Simulation summary

[r²SCAN] amorphous oxide of In and Ga in the atomic ratio 1:5, Ga atom (bonded to 4 O at 1.82 to 1.90 Å) (the 3rd highest in coupling of 3 such), quenched, defect-free, sample ID 8 (remark: such values missed their lab check; a learned potential made the glass): C_Q (e²qQ/h) of ⁷¹Ga = 12.4 MHz, ηQ = 0.36